Simulation summary

Within PET-OMAD-S+D3(BJ) (machine-learned potential), GaAlS2 in P-6m2 is found to have an E_f of -0.82 eV atom⁻¹. monoclinic ordered Sn2Se0.5S2.5 in No. 6 was studied in rVV10, where its near-Fermi-level density of states (DOS, window half-width ≈ 0.4 eV) equals 0.434 states/eV per atom, its maximum zone-centre phonon frequency ω_max of the modelled cell equals 258.3 cm-1 and its energy relative to the composition-weighted average of Sn2Se3 and Sn2S3 in their R-3m forms equals -1.267 meV per atom. Within MS0, BaNi2Ge2O7 in I4/mmm (remark: not the ground state; doubtful: the gap is so narrow that the bands may be crossed or inverted) is found to have a calculated energy band gap of 0.10 eV. Within PBE0-1/3, orthorhombic Mg2NiO3 in No. 71 (ε_[100] = -1%, uniaxial) is found to have a cell volume per atom of 9.1 Å³/atom. Within PET-OMat-S (machine-learned potential), tetragonal Rh4ZnGe2 in No. 123 is found to have an E_f of -0.47 eV atom⁻¹. AuAgSb4 in P2/m was studied in PET-OMAD-S (machine-learned potential), where its E_f equals 0.03 eV atom⁻¹. rhombohedral ordered Mg0.75Cd0.25S in No. 166 (constrained to the Mg3ZnS4 lattice) was studied in DFT-PBEsol, where its static relative permittivity equals 14.8. Within DFT (r2SCAN), AgAl2B6 in P6/mmm is found to have a density of 4.561 g cm⁻³, a mean nearest-neighbour distance of 1.958 Å, an a of 5.297 Å, a cell parameter along the c axis of 3.396 Å and a mean distance between the silver site and the 12 closest atoms of 2.469 Å.